Computed values

Q: What does DFT-PBEsol give for AuGaS<sub>2</sub> [R-3m, no. 166] (remark: without LO-TO splitting)?
A: The ω<sub>max</sub>(Γ) is 441 cm-1.

Task: estimate the PET-OMat-S (machine-learned potential) result for LaYPt<sub>2</sub>B<sub>2</sub>N<sub>2</sub> [P4mm, no. 99].
Answer: formation energy per atom -1.16 eV atom⁻¹

Q: What does DFT-HSE06 give for Al<sub>3</sub>PSb<sub>2</sub> [P3m1, no. 156] (with the lattice vectors of Ga<sub>3</sub>PSb<sub>2</sub>)?
A: The lowest zone-centre optic mode frequency (negative when imaginary) is 50.19 cm-1.

Q: What does DFT-PBEsol give for Hf<sub>3</sub>ZrN [Pm-3m, no. 221]?
A: The VRH Poisson's ratio is 0.268, the longitudinal sound speed in the polycrystalline material is 4.751 km/s, the transverse sound velocity v<sub>t</sub> of the polycrystalline aggregate is 2.675 km/s and the Debye temperature Θ<sub>D</sub> from the average sound velocity is 339.4 K.

Task: estimate the DFT (LDA) result for WC-type vanadium(III) nitride [P-6m2, no. 187].
Answer: near-Fermi-level density of states (DOS, window half-width ≈ 0.4 eV) 0.239 states/eV per atom

Q: What does DFT-PBEsol give for Y<sub>3</sub>Mg<sub>2</sub>In [P4/mmm, no. 123]?
A: The ab-plane ρ × λ is 14.21 10⁻¹⁶ Ω m², the out-of-plane (c-axis) ρλ product is 23.23 10⁻¹⁶ Ω m², the VRH Poisson's ratio is 0.270, the longitudinal sound speed in the polycrystalline material is 4.382 km/s, the transverse sound velocity v<sub>t</sub> of the polycrystalline aggregate is 2.459 km/s and the Debye temperature Θ<sub>D</sub> from the average sound velocity is 274.5 K.

Q: What does WC give for caesium hexafluoroarsenate (CsAsF<sub>6</sub>) [R-3m, no. 166]?
A: The V/N is 16.5 Å^3/atom.

Q: What does DFT-PBEsol give for BaTe [Pm-3m] (at 3 GPa)?
A: The direction-averaged lattice contribution to the thermal conductivity at 300 K is 3.330 W/(m·K) and the direction-averaged lattice contribution to the thermal conductivity at 300 K with every element isotopically pure is 3.364 W/(m·K).